First-principles data

Formula; Space group; System; Theory; Remark; Result
a free-standing (110) film of 8 cation layers cut from tetragonal (P42/nmc) Hf0.5Zr0.5O2; -; indexed on a 3.6 × 3.6 × 5.2 Å cell, Hf and Zr in alternate planes, with 2 H2O taken up on each face per 26 Å² cell; HSE06 on r2SCAN+rVV10 geometries; "not checked against measurements; the bare film is only metastable; it may have no barrier to the lower form; sensitive to the arrangement of H; only metastable"; change in ionisation energy from the bare film (from the bulk band edge, mean of both faces) -1.97 eV
2×1-reconstructed 3C-SiC(001) surface, otherwise fully H-terminated; -; reaction H(g) + CH3* → CH4(g) (abstraction by a radical) at a surface Si atom, with an H-terminated Si neighbour, 1.52 nm² supercell; transition-state theory on rev-vdW-DF2//r2SCAN+rVV10; "r2SCAN+rVV10 missed its lab check on barriers; a higher saddle may lie on the way"; "log10 of the rate of crossing the barrier in s⁻¹ (from the gas at 1 Torr, per free site, 1100 °C) 3.2; log10 of the rate of crossing the barrier in s⁻¹ (from the gas at 1 Torr, per free site, 1350 °C) 3.5; log10 of the rate of crossing the barrier in s⁻¹ (from the gas at 1 Torr, per free site, 1600 °C) 3.8"
Si(OH)2(CH3)2 + HF → CH4 + SiF(OH)2(CH3) (in water); -; un-ionized molecules at 1 M in pure water, without explicit solvation; ωB97M-V/C-PCM//B3LYP-D4; checked against only a few measurements; Gibbs energy of reaction at 25 °C -150.0 kJ/mol
(0001) Al0.25Ga0.75N capped with Al2O3; -; "Al atom (bonded to 1 H at 1.60 Å and 3 O at 1.72 to 1.80 Å; bonded to the added H; 4.3 Å into the amorphous Al2O3 from the interface at the Ga face (0001) of Al0.25Ga0.75N) at interstitial H (charge -1; 3.4 Å into the amorphous Al2O3 from the interface at the Ga face (0001) of Al0.25Ga0.75N) in a stack"; r2SCAN ΔSCF on HSE06 geometries; "atoms' shifts narrowly missed their lab check; one small model of the interface; the glass has partly ordered; the frozen core made Al's shifts 12% off in test molecules"; core-level Al 2p binding-energy shift (relative to the same atom without the defect) -0.60 eV
Mo3Si; Pm-3n; free-standing 0.92 nm thick (100) film, 7 atomic layers, both faces Mo/Si-terminated, 300 K, current along the less conductive in-plane <100> axis, by projection on atomic spheres; DFT (r2SCAN); -; share of the ballistic conductance (layer 7 from the top, Mo/Si) 22.3 %
β-Si3N4(0001) with a density of 6.0 nm⁻² F and 6.0 nm⁻² NH; -; recoil ejection of NH from the surface, kick 25° from the outward normal at a random open azimuth to the group NH as a whole, which has 2 N-Si bonds to the surface and whose N lies 1.32 Å below the highest atom, 1.50 nm² cell at 0 K, one trajectory after a recoil of 11.47 eV; r2SCAN molecular dynamics; -; magnetic moment within the NH's atomic spheres (at 63.46 fs) 1.26 μB
Nb-segregated Mo(110)/Ti(0001) coincidence interface; -; areal solute density 1/1.05 nm⁻², commensurate 15:14 surface cells, θ = 0.4°, ε(Ti) = 1.4%, -0.6%; DFT (r2SCAN); "this method missed its lab check; an idealized interface, with no sites tried inside the Ti; the partner has distorted; may depend strongly on the coverage; the host has moments that may be an artifact"; "Rice-Wang change in the work of separation per solute atom (negative if embrittling) (solute on the Mo fracture surface) -0.16 eV; change in the work of separation per area (solute on the Mo fracture surface) -0.02 J/m²"
tantalum(III) nitride; Fm-3m; free-standing 0.47 nm thick (110) film, 3-atomic-layer film with current flowing along [1-10] at 300 K; RPBE on rescaled r2SCAN geometries; "not checked against measurements; functionals differ widely on its moments"; "ballistic conductance per width (Fermi level shifted by -0.2 eV) 8.04 G₀/nm; ballistic conductance per width (Fermi level shifted by -0.1 eV) 7.95 G₀/nm; ballistic conductance per width (Fermi level shifted by +0.1 eV) 6.75 G₀/nm; ballistic conductance per width (Fermi level shifted by +0.2 eV) 6.26 G₀/nm"